First-principles data

We ran HSE06 on a sulfur dopant on a tellurium site (S_Te) (site 4 of 6) in ordered Cd0.5Hg0.5Te [P3m1, trigonal] (1 out of 24) (remark: doubtful: it includes the strain energy of another functional's geometry) and found that its substitution energy is 0.4 eV.

When a germanium dopant on a platinum site (Ge_Pt) in L12 MnPt3 (1 out of 24) is calculated with r2SCAN, the substitution energy is -0.4 eV.